crystal  space group  case  method  remark  result
HfZrO4  Pc  F on O's site next to N on O's site, polar orthorhombic phase, Hf and Zr in alternate (001) planes, charge -1, spin 1/2, on the O site with 1 Hf and 2 Zr at a mean 2.11 Å and the O site with 2 Hf and 2 Zr at a mean 2.19 Å, about C1 symmetry, nucleus: Zr with 6 O at 2.11 to 2.41 Å and 1 F at 2.17 Å, with the most spin  HSE06 hybrid DFT  not checked against measurements  ⁹¹Zr quadrupole coupling constant C_Q 22.8 MHz; η 0.12
monoclinic zirconium dioxide  P21/c, #14  complex formed by an yttrium substitutional on zirconium and an yttrium substitutional on zirconium (YZr–YZr), charge -1, spin 1/2, about C1 symmetry, nucleus: Zr with 7 O at 2.06 to 2.24 Å, 2.12 Å from the atom with the most spin  DD-PBE0 on HSE06 geometries  this charge is never the stable one  ⁹¹Zr quadrupole coupling constant C_Q -14.0 MHz; Voronoi spin population of the atom -0.017 electrons